When Bi in solid solution in cubic PtAl₂ in Fm3̄m (chemical potentials bounded by the elemental phases or spontaneous vacancy formation, competing compounds not considered) is calculated with RPBE on r2SCAN geometries (remark: the same calculation in r2SCAN missed its lab check), the equilibrium activation energy Q for diffusion via Al vacancies in the Pt-rich limit, measured from its lowest-energy site is 1.24 eV and the activation energy for Al-vacancy-mediated diffusion at equilibrium under Al-rich conditions, referenced to the most stable site is 3.84 eV.
When S_Ge–Bi_Ge in α-Ge (lowest-energy configuration for each charge state) is calculated with r2SCAN (remark: one charge would lose its carrier to a band), the (1+/1-) thermodynamic transition level above the valence band edge is 0.46 eV, the rate of change with pressure of ET − EV for the (+1/-1) level is 3 meV/GPa and the pressure coefficient of the depth of the (+1/-1) charge transition level below the conduction band edge is 44 meV/GPa.
We ran HISS on an interstitial O2 molecule in amorphous In-Zn oxide (In:Zn = 1:5) (remark: a learned potential made the glass; not checked against measurements, and a related check on crystals missed) and found that its standard deviation of the transition level ε(0/-2) over void-adjacent sites is 0.26 eV and its standard deviation of the transition level ε(0/-1) over void-adjacent sites is 0.29 eV.
When Sc_Hf–La_Zr in ordered Hf₀.₅Zr₀.₅O₂ in Pc (polar orthorhombic phase, Hf and Zr in alternate (001) planes, charge -1, spin 1/2, about C1 symmetry, nucleus: O with 1 O at 2.09 Å, 1 Sc at 2.09 Å, 1 Zr at 2.09 Å and 1 La at 2.31 Å, with the most spin) is calculated with HSE06 (remark: this charge is never the stable one), the p-projected spin magnetization within the atom's PAW sphere is 0.472 electrons.
We ran r2SCAN on substitutional C_Si at the coincidence boundary between B20 CoSi (001) and bcc Ta (110) (solute coverage 1 atom per 1.15 nm², 6:15 coincidence cell, 1° rotation, Ta strained 2.7% and -3.2%) (remark: this method missed its lab check; an idealized interface, with no sites tried inside the Ta; r2SCAN probably overstates its magnetism; a lower structure may exist; a lower, rearranged form isn't counted; may not be fully relaxed; the host has moments that may be an artifact; the interface was relaxed in a higher electronic state; the conductor would break within itself first) and found that its Rice-Wang strengthening energy per solute atom (positive = strengthening, negative = embrittling), solute remaining on the Ta surface is -0.36 eV and its areal change in interface separation energy caused by the solute, solute left on the Ta surface is -0.05 J/m^2.
We ran PBEsol on randomly placed I atoms on Ir sites in Ir in Fm-3m (5.8 per 100 lattice sites) and found that its RMS atomic displacement from lattice sites is 0.08 Å and its peak principal strain w.r.t. the perfect crystal of equal volume, any cell, error up to 2 percentage points is 0.1 %.
When an ordered alloy with Sb on 1 of 4 As sites in GaAs in F-43m (neutral Ga4As3Sb cell of symmetry P-43m, in tension along [111], other stresses relaxed) is calculated with HSE06 on r2SCAN geometries (remark: on a coarse k-mesh that may miss the band edges), the band gap at the r2SCAN peak stress (highest occupied to lowest unoccupied level, zero if the solute adds carriers) is 0.00 eV.
We ran r2SCAN on an O atom (bonded to 2 In and 2 Zn; 3.31 Å from the defect) at interstitial H (charge -1; as a hydroxyl; nearest metals Zn at 2.5 Å, Zn at 2.5 Å, Zn at 2.7 Å, Ga at 2.8 Å and In at 3.1 Å) in amorphous In-Ga-Zn oxide (In:Ga:Zn = 1:1:2) (remark: such values missed their lab check; a learned potential made the glass; it may ionize in a larger cell; metals trap two of the electrons, and in HSE06 such forms are almost never as stable as charge +1; includes a lasting rearrangement of the glass) and found that its nuclear quadrupole coupling constant C_Q of ¹⁷O is 3.46 MHz and its electric field gradient asymmetry parameter is 0.67.
When the homogeneous gas-phase protolytic reaction between Si(CH₃)₂(NH₂)₂ and NH₃ producing Si(CH₃)(NH₂)₃ and CH₄ is calculated with PW6B95-D3(BJ)//ωB97X-D3(BJ) (remark: the same calculation in ωB97M-V missed its lab check on activation energies), the enthalpy of activation at 298 K (singlet pathway, from separated reactants) is 172.0 kJ mol⁻¹.
We ran r2SCAN on an O atom (bonded to 3 In; 2.78 Å from the defect) at interstitial H (charge -1; as a hydroxyl; nearest metals Ga at 2.5 Å, In at 2.6 Å, In at 2.6 Å, Ga at 2.6 Å and In at 3.1 Å) in amorphous oxide with a metal composition of In:Ga:Zn = 3:1:1 (remark: such values missed their lab check; a learned potential made the glass; metals trap two of the electrons, and in HSE06 such forms are almost never as stable as charge +1) and found that its nuclear quadrupole coupling constant C_Q of ¹⁷O is 3.67 MHz and its electric field gradient asymmetry parameter is 0.76.
We ran B3LYP-D4/C-PCM on the intermediate in the aqueous cleavage of the Si-O bond of Si-OH at a corner of the cube Si8O12, whose other corners bear H (a cluster model of SiO2) by acid hydrolysis with H3O⁺ (3 further explicit waters, etchant at 1 mol/L, associative path; at this point: adduct) and found that its Si-O bond distance (bond to the leaving group) is 2.060 Å.
We ran r2SCAN+rVV10 on adsorption structure of RuO₄ on bare, non-hydroxylated m-HfO₂(001) (undissociated, 0.95 molecules/nm²) (remark: the surface is metastable, as it has a lower form; a bond of the surface opens) and found that its length of the shortest adsorbate-to-surface O-Hf bond is 2.14 Å, its length of the shortest adsorbate-to-surface Ru-O bond is 1.92 Å, its shortest bond from adsorbed O to substrate O is 1.43 Å and its largest change in ruthenium-oxygen bond length on adsorption is 0.262 Å.
When the reaction Si-O + NH3 → Si-NH2 + H-O of one molecule with one Si-O bond in Hf₂Si₂O₅N₂ in the amorphous state (minimum from a search over such bonds) is calculated with r2SCAN+rVV10 (remark: this method missed its lab check on reaction energies; a learned potential made the glass; the search is unsure in glasses with a metal), the reaction energy relative to the gas-phase molecule and the pristine glass (negative = exothermic) is -0.27 eV.
When Hᵢ–Ge_Si in 4H-SiC in P6₃mc (at a cubic (k) Si lattice site, total spin moment 1 μB in the 0 charge state and 0 μB in the -1 charge state) is calculated with r2SCAN (remark: one charge is never the lowest (negative U); the pair isn't bound at some charges; such barriers missed their lab check, and real ones can be far lower), the classical electron capture barrier at charge 0 from the configuration coordinate diagram is 0.70 eV, the electron capture barrier from Marcus theory (initial charge state 0) is 0.63 eV and the Marcus hole-capture barrier, q = -1 is 0.03 eV.
When the aqueous cleavage of the Si-O bond of Si(OH)2-O in the ring Si(OH)2O(SiH2O) (a cluster model of strained SiO2) by HF2⁻ with NH4⁺ (with 3 extra water molecules treated explicitly, 1 mol L⁻¹ preassembled etchant, via an associative pathway) is calculated with r2SCAN-D4/SMD//B3LYP-D4 (remark: this method missed its lab check), the Gibbs free energy of activation ΔG‡ at 25 °C for the greatest climb from the reactants or any previously reached minimum is 17.2 kJ mol⁻¹ and the decadic logarithm of the Eyring–Polanyi rate per bond in s⁻¹ at 25 °C with the pre-formed etchant complex at 1 mol dm⁻³ is 9.8.
When a Ga atom (bonded to 4 O; 2.56 Å from the defect) at interstitial H (charge -1; as a hydroxyl; nearest metals Ga at 2.4 Å, Ga at 2.6 Å, Ga at 2.6 Å, Zn at 2.7 Å and Zn at 2.8 Å) in amorphous In-Ga-Zn oxide (In:Ga:Zn = 1:1:4) is calculated with r2SCAN (remark: such values missed their lab check; a learned potential made the glass; it may ionize in a larger cell; metals trap two of the electrons, and in HSE06 such forms are almost never as stable as charge +1; includes a lasting rearrangement of the glass), the ⁷¹Ga QCC (C_Q) is -10.5 MHz and the electric field gradient asymmetry parameter is 0.50.
When SiH3SiH2 adsorbed on Ni-terminated δ-Ni2Si(100) (axes b < a < c) precovered with 2.9 PF3 per nm² (1.05 nm² cell) is calculated with r2SCAN+rVV10//rev-vdW-DF2 (remark: the same calculation in rev-vdW-DF2 missed its lab check on clean surfaces; the layer rearranges into a higher form than its reference, and a lower one may exist; a bond is so stretched that an adsorbate may be little more than its pieces), the change in adsorbate binding energy from the clean surface (positive = weakened, negative = strengthened) is 0.37 eV.
When an O atom (neighbours Ga at 1.84 Å (which has 4 O), Ga at 1.85 Å (4 O), Ga at 2.15 Å (5 O)) in amorphous oxide of Ga and Zn in the atomic ratio 5:1 (pristine, quenched model 1, 1 eV broadening, energies calibrated against the measured ZnO peak) is calculated with r2SCAN with half a core hole (remark: not checked against measurements; a learned potential made the glass), the O K-edge XANES peak height (absolute cross section, peak 1 of 4) is 1.09 Mb, the oxygen K-edge photoabsorption cross section at peak 2 of 4 is 1.14 Mb, the maximum cross-section of the 3rd of 4 peaks in the O K-edge absorption spectrum is 0.95 Mb and the cross section at the 4th of 4 maxima in the O K-edge XANES is 0.54 Mb.
When Mg_Al–F_O in corundum (Al₂O₃) (charge +1, spin 1/2, about C1 symmetry, nucleus: O with 4 Al at 1.87 to 2.03 Å, 2.49 Å from the atom with the most spin) is calculated with PBEsol on HSE06 geometries (remark: HSE06, which gave the structure, may spread the hole too far), the isotropic part of the ¹⁷O hyperfine tensor is -8.62 MHz, the anisotropic part b of the ¹⁷O hyperfine interaction (A∥ = a_iso + 2b) is -24.5 MHz, the oxygen-17 quadrupole coupling constant (QCC) is -1.19 MHz and the net spin within the atom's Voronoi cell is 0.152 electrons.
When dissociation of adsorbed SiH₂SiH₂ into 2 adsorbed SiH₂ on the Si-terminated Mo₃Si(110) surface precovered with 17.7 F per nm² (simulation cell of 1.35 nm² in the surface plane) is calculated with optB88-vdW//rev-vdW-DF2 (remark: not checked against measurements; the surface itself rearranges; only a state on top of the layer, and a chemisorbed one may have been missed; the layer rearranges into a higher form than its reference, and a lower one may exist; an adsorbed state may be short-lived), the reaction energy at infinite separation of the adsorbed species is 0.94 eV.
We ran ωB97M-V/SMD//B3LYP-D4 on the breaking of the silicon-silicon bond in Si(SiH₃)₃-SiH₃ (a molecular model of silicon) by the OH⁻ ion in water (with 3 extra explicit water molecules and 1 M etchant, via an associative route) (remark: this method missed its lab check) and found that its contribution of the gas-phase electronic energy to Δ‡G at T = 25 °C is -65.7 kJ mol⁻¹, its ΔΔG‡_solv (continuum model, 25 °C) is 72.0 kJ mol⁻¹, its contribution of the zero-point energy change to the free energy of activation at 25 °C is -2.2 kJ mol⁻¹, its finite-temperature enthalpy correction to the Gibbs free energy barrier (without ZPVE) at 25 °C is -0.5 kJ mol⁻¹ and its -TΔS term in the Gibbs free energy barrier at 25 °C is 54.2 kJ mol⁻¹.
We ran harmonic transition-state theory on r2SCAN+rVV10//rev-vdW-DF2 on Cl loss from SiCl₄* to form SiCl₃* and Cl* on the Si-terminated (111) facet of C54-type TiSi₂ already bearing 13.2 F adatoms per nm² (simulation cell of 1.36 nm² in the surface plane) (remark: the same calculation in rev-vdW-DF2 missed its lab check on clean surfaces' barriers; the surface itself rearranges; the layer rearranges into a lower form than its reference; the layer has a lower arrangement that the search missed; the barrier may be too high, as the path starts above the reactants' lowest state; counts from the reactant's rearranged layer; the top may be too high, as its layer is in a higher form than the reactant's; the search may have missed a lower arrangement of the layer; may include a further rebuilding of the surface; the layer is metastable; may be too fast, as any rise to the separated fragments isn't counted) and found that its log10 of the rate constant of the forward reaction in s⁻¹ at 200 °C is -18.4, its log10 of the rate constant of the forward reaction in s⁻¹ at 300 °C is -13.1 and its log10 of the rate constant of the forward reaction in s⁻¹ at 400 °C is -9.4.
When Hᵢ–v_In in zinc-blende InP (charge -1, spin 1/2, about Cs symmetry, nucleus: In with 4 P at 2.53 to 2.59 Å, 6.41 Å from the atom with the most spin, mean of 2 alike) is calculated with DD-PBE0 on HSE06 geometries, the net spin within the atom's Voronoi cell is 0.007 electrons.
When the reaction Mn(OCH3)* + Cl* + CH3OH(g) → Mn(OCH3)2* + HCl(g) at a top Mn atom (originally bonded to 5 Cl) on MnCl2(10-14) (1.58 nm² cell) is calculated with HSE06-D3(BJ)//r2SCAN+rVV10 (remark: not checked against measurements), the reaction energy of the ligand's uptake is 0.60 eV.
When Oᵢ–P_Ge in zinc-blende Si₀.₅Ge₀.₅ (an ordered alloy, charge 0, spin 1/2, about Cs symmetry, nucleus: Si with 1 P at 2.32 Å and 3 Ge at 2.37 to 2.41 Å, 2.32 Å from the atom with the most spin, mean of 2 alike) is calculated with HSE06 (remark: this charge is never the stable one; probably depends on the cell's size; sensitive to the k-mesh), the net spin within the atom's Voronoi cell is 0.070 electrons, the atomic s spin population ρs (PAW sphere) is 0.007 electrons, the p-projected spin magnetization within the atom's PAW sphere is 0.017 electrons and the d-orbital spin population in the atom's PAW sphere is 0.002 electrons.
We ran DD-r2SCAN on the point defect Si_La in A-type La₂O₃ (total spin moment of 1 μB in the 0 charge state and 0 μB in the -1 charge state, with a metastable structure in the 0 charge state) (remark: one charge is never the lowest (negative U); such values missed their lab check) and found that its lattice relaxation energy in charge state 0, starting from the relaxed structure of charge state -1 is 1.41 eV, its HR factor, q = 0, starting at the q = -1 geometry is 39, its accepting-mode phonon energy ħΩ for charge state 0, along the 0/-1 configuration coordinate is 32 meV, its lattice relaxation energy in charge state -1, starting from the relaxed structure of charge state 0 is 1.36 eV, its HR factor, q = -1, starting at the q = 0 geometry is 36 and its accepting-mode phonon energy ħΩ for charge state -1, along the 0/-1 configuration coordinate is 33 meV.
We ran r2SCAN ΔSCF on r2SCAN+rVV10 geometries on an N atom (bonded to 2 C) of intact adsorbed 1,2,4-triazole on hydroxylated anatase TiO₂(001) at a terminal OH coverage of 4.7 nm⁻² (adsorbed at an areal density of 0.78/nm²) (remark: not checked against measurements; the real surface's full reconstruction is left out) and found that its core-level N 1s binding-energy shift (relative to N bonded to 2 C in gaseous triazole) is -0.31 eV, its initial-state part of the N 1s shift (relative to N bonded to 2 C in gaseous triazole) is 0.97 eV and its final-state (screening) part of the N 1s shift (relative to N bonded to 2 C in gaseous triazole) is -1.28 eV.
We ran HSE06-D3(BJ)//r2SCAN+rVV10 on the reaction O-H* + Ge(OMe)4 → O-Ge(OMe)3* + MeOH (first ligand exchange) on α-cristobalite SiO2(101) with 4.9 single silanols per nm² (1.63 nm² cell) and found that its vacuum-referenced LUMO level of the slab after the step and desorption of any gaseous product is -0.94 eV.
When the homogeneous gas-phase protolytic reaction between Ta(CH₃O)₃(NH₂)₂ and NH₃ producing Ta(CH₃O)₂(NH₂)₃ and CH₃OH is calculated with PBE0-D3(BJ)//ωB97X-D3(BJ) (remark: the same calculation in ωB97M-V missed its lab check on activation energies; the saddle lies below the separated products), the enthalpy of activation at 298 K (singlet pathway, from separated reactants) is 30.5 kJ mol⁻¹.
We ran DD-r2SCAN on Fᵢ–Sn_Ga in monoclinic InGaZnO₄ in P2/m (cation-ordered structure, total magnetic moment 1 μB for q = +1 and 0 μB for q = 0) and found that its mass-weighted structural difference ΔQ = (Σ mi ΔR_i²)^½ between charge states +1 and 0 is 5.07 amu^½ Å and its maximum displacement of any atom between the q = +1 and q = 0 geometries is 0.61 Å.
When v_N–Li_Al in wurtzite AlN in P6₃mc (charge -2, spin 1/2, about Cs symmetry, nucleus: N with 4 Al at 1.88 to 1.90 Å, 1.9 Å from the atom with the most spin) is calculated with r2SCAN on HSE06 geometries (remark: in a test radical the isotropic part was over 25% off the all-electron value), the ¹⁴N Fermi contact hyperfine constant is 18.8 MHz and the dipolar hyperfine coupling T of ¹⁴N (A∥ = A_iso + 2T) is 1.57 MHz.
When interstitial Ni in ZrSiO4 in I41/amd is calculated with r2SCAN with HSE06 band edges (remark: a lower state may be missing), the zero-phonon line for hole capture in charge state +1 is 3.34 eV, the relaxation energy for hole capture in charge state +1 is 1.32 eV, the average phonon energy for hole capture in charge state +1 is 59 meV, the lower bound on the HR factor for hole capture at charge +1 is 22.3, the classical energy barrier for hole capture by multiphonon emission at charge +1 is 0.78 eV and the PL band width W(300 K) for hole capture by the +1 state is 0.73 eV.